| compound | space group | system | theory | result |
|---|---|---|---|---|
| monoclinic Ni₂NbO₅ | Cc | - | r2SCAN+U | formation energy from the elements -1.88 eV atom⁻¹ |
| (112) tetragonal CoNi₆Ga surface | P4/mmm | - | r2SCAN | vacuum work function 4.89 eV |
| orthorhombic CoAl₂Se₄ | Pna2₁ | - | r2SCAN+rVV10 | atomic volume 23.7 Å³/atom |
| trigonal Sr₇Ni₂Pd₁₅ | P-3m1 | double counting: fixed, bands: r2scan, kelvin: 600 | r2SCAN+DMFT at 600 K with a fixed double counting, paramagnetic | paramagnetic DMFT band gap 0.0 eV; max. long-lived local moment m_z (DMFT, PM phase) 0.73 μ_B; largest instantaneous local magnetic moment along one axis from DMFT 1.02 μ_B |
| monoclinic Mg₂ZrCr | P2₁/m | - | r2SCAN | computed band gap 0.00 eV |
| rhombohedral ScAl₃Mo₄O₁₂ | R-3 | - | r2SCAN+U | rigidity modulus 95 GPa; Young's modulus E 248 GPa |
| Ge2O3 | R-3c | - | r2SCAN+U | formation energy from the elements -1.60 eV atom⁻¹ |
| tetragonal TiMn₂C | I4/mmm | - | r2SCAN | ρ 5.88 g cm⁻³; decomposition energy ΔE_d (compound minus competing phases) 98 meV/atom; cohesive energy E_c 5.08 eV atom⁻¹; total DOS at the Fermi energy 0.74 per eV per atom |
| monoclinic Na₃LuBr₆ | C2/m | spin polarization neglected | r2SCAN+rVV10 | ρ 4.15 g cm⁻³; cohesive energy E_c 3.57 eV atom⁻¹ |
| K2PtCl6-type Rb₂ZrI₆ | - | - | r2SCAN+rVV10 | rigidity modulus 7 GPa; Young's modulus E 19 GPa |
| monoclinic WNiRu | P2₁/m | - | r2SCAN | ρ 14.32 g cm⁻³; cohesive energy E_c 6.29 eV atom⁻¹; total DOS at the Fermi energy 0.701 per eV per atom |
| monoclinic Fe₂AsSe₃ | Pm | - | r2SCAN | incompressibility 116 GPa |